First-principles data

gas-phase dissociative ionization e⁻ + Ti(NEtMe)4 → Ti(NEtMe)3⁺ (rearranged) + NEtMe + 2 e⁻ / ωB97M-V//ωB97X-D3(BJ) (remark: not checked against measurements) / thermochemical threshold at 0 K 8.66 eV